Calculated properties

MgIn2PbCl6 in R3 was studied in WC (remark: doubtful: it includes the strain energy of another functional's geometry), where its formation energy equals -1.21 eV per atom.
tetragonal CsRb3N6I2 in P4, no. 75 was studied in rMS-RPBEl, where its formation energy equals -0.51 eV per atom.
MgCd2Se2Te in Cm was studied in DFT (PBEsol), where its formation energy equals -0.69 eV per atom.
Zn2Ga2O5 in R3m was studied in r2SCAN+D3(BJ), where its formation energy equals -1.86 eV per atom.
Within DFT-LDA, Hf4InGaC2 in P-6m2 is found to have a formation energy of -0.82 eV per atom.
double perovskite Ba2ScTaO6 was studied in WC, where its formation energy equals -3.43 eV per atom.
Within optB88-vdW, rhombohedral HgZn3S2Te2 in R3m, no. 160 (remark: doubtful: it includes the strain energy of another functional's geometry) is found to have a formation energy of -0.48 eV per atom.
Within rVV10, rhombohedral PdCu2Sn4 in R-3m, no. 166 (remark: doubtful: it includes the strain energy of another functional's geometry) is found to have a formation energy of -0.09 eV per atom.
rhombohedral LaNi2Si in R-3m, no. 166 was studied in rev-vdW-DF2, where its formation energy equals -0.67 eV per atom.
tetragonal SrRu2Si2 in I4/mmm, no. 139 was studied in PET-OMAD-S (machine-learned potential), where its formation energy equals -0.69 eV per atom.
Within SOGGA11, monoclinic In3AlN3As in Pm, no. 6 is found to have a formation energy of 0.05 eV per atom.
Within DFT (PBEsol), monoclinic In2Al3GaAs4P2 in Cm, no. 8 is found to have a formation energy of -0.33 eV per atom.
Within DFT (PBEsol), Au2ZnSiS4 in Pmn21 is found to have a formation energy of -0.37 eV per atom.
Within r2SCAN+D3(BJ), monoclinic KInSiGeO6 in C2, no. 5 (remark: doubtful: it includes the strain energy of another functional's geometry) is found to have a formation energy of -2.30 eV per atom.
Within hybrid DFT (HSE06), orthorhombic In2TeMoO8 in Cmmm, no. 65 is found to have a formation energy of -1.48 eV per atom.
monoclinic Mg5TaO6 in C2/m, no. 12 was studied in r2SCAN+rVV10 (remark: doubtful: a missing or small moment may come from starting with too little spin, or none), where its formation energy equals -2.46 eV per atom.